crystal  case  theory  remark  result
a-InGaZnO4 (low density, 5.53 g/cc)  Zn atom (bonded to 4 O; 3.36 Å from the defect) at an O vacancy (charge +2; the missing O was bonded to 1 In and 2 Ga; nearest metals In at 2.1 Å, Ga at 2.6 Å, Ga at 2.6 Å, In at 3.3 Å and Zn at 3.4 Å)  DFT (r2SCAN)  not checked against measurements; a learned potential made the glass; without the cell's charged background, about 0.2 eV higher per unit of positive charge; with the core hole its sign may differ  Zn 1s binding energy shift without final-state effects, relative to the Zn average in the defect-free film -0.17 eV; ΔE_B(Zn 1s, initial state) with respect to the same site in the defect-free cell -0.14 eV
a-SiO2 slab with 4.1 surface OH per nm²  reaction O-[C3H9Si]* + Hf(OiPr)4 → O-Hf(OiPr)3* + [C3H9Si]OiPr (Hf(OiPr)4 = tetraisopropoxohafnium) at a full inhibitor layer of (dimethylamino)trimethylsilane (bound by SiMe3(NMe2) + H* → SiC3H9* + C2H7N; 2.8 per nm²), supercell area 1.45 nm², p_gas = 10 Pa  transition-state theory on rev-vdW-DF2//r2SCAN+rVV10  not checked against measurements; an unconfirmed saddle; one patch of a glass that a learned potential made; the slab has a lower form; with estimated vibrations  log10 of the rate constant from the adsorbed state in s⁻¹ at 250 °C -12.4